Computed values

We ran DD-PBE0 on HSE06 geometries on Nb on Zr's site next to Sc on Zr's site in monoclinic ZrO2 in P21/c (charge -1, spin 1/2, about C1 symmetry, nucleus: Zr with 7 O at 2.04 to 2.29 Å, 3.41 Å from the atom with the most spin) (remark: hardly checked against measurements for such a metal; the isotropic part is numerically unsure by about 3 MHz; the isotropic part lacks core polarization) and found that its isotropic component of the ⁹¹Zr hyperfine tensor is -14.7 MHz.